First-principles data

When planar-constrained hexagonal h-Ga0.75Sc0.25N with 8.33% of the cations replaced by La (stress-free, Ga32Sc12La4N48 SQS supercell, one configuration) is calculated with r²SCAN (remark: not checked against measurements), the energy referenced to the wurtzite polymorph is 263.7 meV per formula unit.